Simulation summary

compound & functional & work of separation [J/m2] & shortest distance across the interface [Å] & interface dipole [eV] \\
\hline
film of GaN(110) [F$\bar{4}$3m] on TlF(100) [Pbcm] & r2SCAN+rVV10 & 0.581 & 1.89 & 0.858 \\